{"formula": "Ga2Se2S", "sg": "Cc", "xc": "r²SCAN", "electron density of states mass [m_e]": 0.23, "effective density of conduction states at 300 K [per cm³]": 2.7e+18, "distance to the next conduction band [eV]": 0.39, "hole mass [m_e]": 1.2, "hole density of states mass [m_e]": 1.9, "effective density of valence states at 300 K [per cm³]": 6.8e+19}
{"formula": "F₅RaRh", "sg": "Immm, No. 71", "xc": "r²SCAN", "electron density of states mass [m_e]": 2.2, "effective density of conduction states at 300 K [per cm³]": 8.2e+19, "distance to the next conduction band [eV]": 2.43, "hole mass [m_e]": 11, "hole density of states mass [m_e]": 12, "effective density of valence states at 300 K [per cm³]": 1.1e+21}
{"formula": "Sr₂GaCmO₅", "sg": "Fmmm, No. 69", "xc": "r²SCAN", "electron density of states mass [m_e]": 0.45, "effective density of conduction states at 300 K [per cm³]": 7.5e+18, "distance to the next conduction band of its spin [eV]": 0.19, "hole mass [m_e]": 2.4, "hole density of states mass [m_e]": 5.3, "effective density of valence states at 300 K [per cm³]": 3.1e+20}
{"formula": "Cr₃O₁₆P₄Sb", "sg": "Pm, No. 6", "xc": "r²SCAN+U", "electron density of states mass [m_e]": 5.7, "effective density of conduction states at 300 K [per cm³]": 3.4e+20, "distance to the next conduction band of its spin [eV]": 0.07, "distance to the conduction bottom of the other spin [eV]": 1.37, "hole mass [m_e]": 4.0, "hole density of states mass [m_e]": 3.1}
{"formula": "NH₄In(C₂O₄)₂·2H₂O", "sg": "P6₂22, No. 180", "xc": "r²SCAN+rVV10", "electron density of states mass [m_e]": 8.1, "effective density of conduction states at 300 K [per cm³]": 5.8e+20, "distance to the next conduction band [eV]": 0.00, "hole mass [m_e]": 17, "hole density of states mass [m_e]": 14, "effective density of valence states at 300 K [per cm³]": 1.3e+21}
{"formula": "thallium hexachloroosmate", "sg": "C2/m, No. 12", "xc": "r²SCAN+rVV10", "electron density of states mass [m_e]": 4.1, "effective density of conduction states at 300 K [per cm³]": 2.1e+20, "distance to the next conduction band of its spin [eV]": 0.04, "hole mass [m_e]": 4.3, "hole density of states mass [m_e]": 6.0, "effective density of valence states at 300 K [per cm³]": 3.7e+20}
{"formula": "PaS₈Tl₃Y₃", "sg": "R-3m, No. 166", "xc": "r²SCAN+rVV10", "electron density of states mass [m_e]": 1.8, "effective density of conduction states at 300 K [per cm³]": 6e+19, "distance to the next conduction band of its spin [eV]": 0.03, "hole density of states mass [m_e]": 14, "effective density of valence states at 300 K [per cm³]": 1.3e+21, "distance to the next valence band of its spin [eV]": 1.25}
{"formula": "Dy₂O₅Se₂Ti₂", "sg": "I4/mmm, No. 139", "xc": "r²SCAN", "electron density of states mass [m_e]": 2.1, "effective density of conduction states at 300 K [per cm³]": 7.5e+19, "distance to the next conduction band [eV]": 0.02, "hole mass [m_e]": 0.70, "hole density of states mass [m_e]": 2.3, "effective density of valence states at 300 K [per cm³]": 8.5e+19}
{"formula": "Na2TlSbS4", "sg": "P-421c", "xc": "r²SCAN+rVV10", "electron density of states mass [m_e]": 5.4, "effective density of conduction states at 300 K [per cm³]": 3.2e+20, "distance to the next conduction band [eV]": 0.00, "hole mass [m_e]": 1.4, "hole density of states mass [m_e]": 3.3, "effective density of valence states at 300 K [per cm³]": 1.5e+20}
{"formula": "Ac₂HfN₂O₂", "sg": "I4/mmm, No. 139", "xc": "r²SCAN", "electron density of states mass [m_e]": 0.48, "effective density of conduction states at 300 K [per cm³]": 8.3e+18, "distance to the next conduction band [eV]": 0.11, "hole mass [m_e]": 0.46, "hole density of states mass [m_e]": 1.7, "effective density of valence states at 300 K [per cm³]": 5.5e+19}
{"formula": "aluminum monotelluride", "sg": "P-3m1, No. 164", "xc": "r²SCAN+rVV10", "electron density of states mass [m_e]": 1.2, "effective density of conduction states at 300 K [per cm³]": 3.3e+19, "distance to the next conduction band [eV]": 0.61, "hole mass [m_e]": 0.40, "hole density of states mass [m_e]": 0.67, "effective density of valence states at 300 K [per cm³]": 1.4e+19}
{"formula": "O₅Sc₂Sr₃Te", "sg": "P4/mmm, No. 123", "xc": "r²SCAN", "electron density of states mass [m_e]": 0.53, "effective density of conduction states at 300 K [per cm³]": 9.6e+18, "distance to the next conduction band [eV]": 0.16, "hole mass [m_e]": 0.69, "hole density of states mass [m_e]": 3.9, "effective density of valence states at 300 K [per cm³]": 2e+20}